We ran optB88-vdW//rev-vdW-DF2 on Cl loss from SiCl4* to give SiCl3* and Cl* on the Si-terminated (110) facet of Mo3Si already carrying 8.9 Si adatoms per nm² (cell cross-section 1.35 nm^2) (remark: the same calculation in rev-vdW-DF2 missed its lab check on clean surfaces' barriers; the clean surface's value is doubtful; it binds differently on the clean surface) and found that its ΔΔE_TS (covered − clean, each vs. gas phase) is 0.72 eV.

We ran r2SCAN+rVV10//rev-vdW-DF2 on the reaction Ta(CH3)3Cl2* → Ta(CH3)3Cl* + Cl* on Si-terminated TaSi2(10-12) precovered with 6.5 CH3 per nm² (1.53 nm² cell) (remark: the same calculation in rev-vdW-DF2 missed its lab check on clean surfaces' barriers; the saddle has no imaginary mode on a rigid slab; the surface itself rearranges; the layer rearranges into a higher form than its reference, and a lower one may exist; it binds differently on the clean surface) and found that its ΔΔE_TS (covered − clean, each vs. gas phase) is 2.39 eV.

When the reaction Si3H8* → SiH3SiH2* + SiH3* on Si-terminated CoSi2(111) precovered with 0.7 iPr-dad per nm² (1.49 nm² cell, iPr-dad: 1,4-diisopropyl-1,4-diazabutadiene) is calculated with r2SCAN+rVV10//rev-vdW-DF2 (remark: the same calculation in rev-vdW-DF2 missed its lab check on clean surfaces' barriers; the clean surface's cell may differ in width), the ΔΔE_TS (covered − clean, each vs. gas phase) is -0.09 eV.

We ran RPBE//rev-vdW-DF2 on the reaction Ti(C6H6)2* → Ti(C6H6)* + C6H6* on Si-terminated C54-TiSi2(111) precovered with 8.8 Si per nm² (1.82 nm² cell) (remark: the search may have missed a lower arrangement of the layer; DFT didn't follow the whole path; the clean surface's value is doubtful) and found that its ΔΔE_TS (covered − clean, each vs. gas phase) is -1.02 eV.

We ran RPBE//rev-vdW-DF2 on *RhH(CO)4 → *Rh(CO)4 + *H on Rh(111) predosed with hydrogen to 9.9 atoms nm⁻² (cell cross-section 1.01 nm^2) (remark: the clean surface's value is doubtful) and found that its ΔΔE_TS (covered − clean, each vs. gas phase) is 0.36 eV.

We ran RPBE//rev-vdW-DF2 on the reaction Ru(acac)2(CO)2* → Ru(acac)2(CO)* + CO* on Ru(0001) precovered with 5.7 CO per nm² (1.59 nm² cell, acac: acetylacetonate) (remark: it binds differently on the clean surface) and found that its ΔΔE_TS (covered − clean, each vs. gas phase) is 1.82 eV.

We ran r2SCAN+rVV10//rev-vdW-DF2 on the reaction Si3H8* → SiH3SiH2* + SiH3* on Si-terminated IrSi(011) (axes b < a < c) precovered with 7.6 Si per nm² (1.57 nm² cell) (remark: the same calculation in rev-vdW-DF2 missed its lab check on clean surfaces' barriers; it binds differently on the clean surface; the clean surface's value is doubtful) and found that its ΔΔE_TS (covered − clean, each vs. gas phase) is 0.92 eV.

When the step BH3* + F* → BH2* + HF* on Ir(211) with a preadsorbed F coverage of 12.8 nm⁻² (cell cross-section 1.09 nm^2) is calculated with r2SCAN+rVV10//rev-vdW-DF2 (remark: the same calculation in rev-vdW-DF2 missed its lab check on clean surfaces' barriers; the layer rearranges into a higher form than its reference, and a lower one may exist; it binds differently on the clean surface; the clean surface's value is doubtful), the ΔΔE_TS (covered − clean, each vs. gas phase) is 1.43 eV.

We ran rev-vdW-DF2 on the reaction MoH2Cp2* → MoH2(cyclo[CCHCHCHCH])(Cp)* + H* on Mo(110) precovered with 11.4 O per nm² (cell cross-section 1.75 nm^2) (remark: this method missed its lab check on clean surfaces' barriers; the layer has a lower arrangement that the search missed; the barrier may be far too high, as the path may not begin at the reactant's lowest pose; it binds differently on the clean surface) and found that its ΔΔE_TS (covered − clean, each vs. gas phase) is 2.33 eV.

We ran r2SCAN+rVV10//rev-vdW-DF2 on SiH3CH3* ⟶ CH3* + SiH3* on Ru/Si-terminated RuSi(110) with the CsCl structure and an Si areal density of 14.4 per nm² (cell cross-section 0.97 nm^2) (remark: the same calculation in rev-vdW-DF2 missed its lab check on clean surfaces' barriers; it binds differently on the clean surface) and found that its ΔΔE_TS (covered − clean, each vs. gas phase) is 2.22 eV.

We ran rev-vdW-DF2 on the reaction SiH3CH3* → CH3* + SiH3* on Si-terminated NiSi2(111) precovered with 5.2 CH2CHCH2 per nm² (1.15 nm² cell) (remark: this method missed its lab check on clean surfaces' barriers; the layer has a lower arrangement that the search missed; the barrier may be too high, as the path starts above the reactants' lowest state; the layer rearranges into a higher form than its reference, and a lower one may exist; the search may have missed a lower arrangement of the layer; it binds differently on the clean surface) and found that its ΔΔE_TS (covered − clean, each vs. gas phase) is 1.72 eV.

When SiH3N(CH3)2* → SiH2N(CH3)2* + H* on Ni/Si-terminated NiSi(111) with 1.9 Me-amd per nm² (1.54 nm² cell, Me-amd: N,N'-dimethylacetamidinate) is calculated with r2SCAN+rVV10//rev-vdW-DF2 (remark: the same calculation in rev-vdW-DF2 missed its lab check on clean surfaces' barriers; the layer rearranges into a higher form than its reference, and a lower one may exist; the search may have missed a lower arrangement of the layer; it binds differently on the clean surface; the clean surface's cell may differ in width; the clean surface's value is doubtful), the ΔΔE_TS (covered − clean, each vs. gas phase) is 0.54 eV.

When SiCl4* → SiCl3* + Cl* on N-precovered, Si-terminated tetragonal WSi2(112) (7.2 N/nm²) (cell cross-section 1.24 nm^2) is calculated with rev-vdW-DF2 (remark: this method missed its lab check on clean surfaces' barriers; the barrier may be too high, as the path starts above the reactants' lowest state; the saddle has no imaginary mode on a rigid slab; the surface itself rearranges; the layer rearranges into a higher form than its reference, and a lower one may exist; the clean surface's value is doubtful), the ΔΔE_TS (covered − clean, each vs. gas phase) is 0.80 eV.

When Al(CH3)3* → Al(CH3)2* + CH3* over RhAl(110) terminated by Al and Rh, CH3 precoverage 7.9 nm⁻² (cell cross-section 1.01 nm^2) is calculated with rev-vdW-DF2 (remark: this method missed its lab check on clean surfaces' barriers; the barrier may be too high, as the path starts above the reactants' lowest state; it binds differently on the clean surface; the clean surface's value is doubtful), the ΔΔE_TS (covered − clean, each vs. gas phase) is 2.49 eV.

We ran optB88-vdW//rev-vdW-DF2 on the reaction AlH(CH3)2* → Al(CH3)2* + H* on Al-terminated RuAl(100) precovered with 2.5 Me-amd per nm² (1.61 nm² cell, Me-amd: N,N'-dimethylacetamidinate) (remark: the same calculation in rev-vdW-DF2 missed its lab check on clean surfaces' barriers; the clean surface's cell may differ in width) and found that its ΔΔE_TS (covered − clean, each vs. gas phase) is 0.07 eV.

When the reaction Ni(CH2CHCH2)(Cp)* → Ni(CH2CHCH2)* + (Cp)* on Al/Ni-terminated NiAl(110) precovered with 12.8 Al per nm² (0.94 nm² cell) is calculated with r2SCAN+rVV10//rev-vdW-DF2 (remark: the same calculation in rev-vdW-DF2 missed its lab check on clean surfaces' barriers; the barrier may be far too high, as the path may not begin at the reactant's lowest pose; the saddle has no imaginary mode on a rigid slab; DFT didn't follow the whole path; it binds differently on the clean surface; the clean surface's value is doubtful), the ΔΔE_TS (covered − clean, each vs. gas phase) is -1.46 eV.

We ran r2SCAN+rVV10//rev-vdW-DF2 on the reaction Al(CH3)2Cl* → Al(CH3)2* + Cl* on Al-terminated θ-CuAl2(001) precovered with 2.2 dmap per nm² (1.83 nm² cell, dmap: 1-dimethylamino-2-propoxide) (remark: the same calculation in rev-vdW-DF2 missed its lab check on clean surfaces' barriers; the surface itself rearranges; getting through the layer probably has a higher barrier; it binds differently on the clean surface; the clean surface's cell may differ in width) and found that its ΔΔE_TS (covered − clean, each vs. gas phase) is 0.07 eV.

We ran r2SCAN+rVV10//rev-vdW-DF2 on the reaction Ti(CH3)Cl3* + Al* → Ti(CH3)Cl2* + AlCl* on Al-terminated γ-TiAl(110) precovered with 17.5 Al per nm² (cell cross-section 1.37 nm^2) (remark: the same calculation in rev-vdW-DF2 missed its lab check on clean surfaces' barriers; the energy of spin polarization is rev-vdW-DF2's; only an estimate, as no saddle converged; the slab's lower magnetic state isn't used; it binds differently on the clean surface; the top lies below the separated reactants or products) and found that its ΔΔE_TS (covered − clean, each vs. gas phase) is 1.58 eV.

When the reaction Nb(CH3)3Cl2* → Nb(CH3)3Cl* + Cl* on Si-terminated NbSi2(10-12) precovered with 5.2 I per nm² (1.53 nm² cell) is calculated with rev-vdW-DF2 (remark: this method missed its lab check on clean surfaces' barriers; the surface itself rearranges; the layer rearranges into a higher form than its reference, and a lower one may exist; it binds differently on the clean surface), the ΔΔE_TS (covered − clean, each vs. gas phase) is 2.63 eV.

When cleavage of SiH4* into SiH3* + H* on a tetragonal MoSi2(112) slab terminated by Si and pre-covered by 2.4 (CH3)3CN per nm² (cell cross-section 1.65 nm^2) is calculated with RPBE//rev-vdW-DF2 (remark: the clean surface's cell may differ in width), the ΔΔE_TS (covered − clean, each vs. gas phase) is 0.92 eV.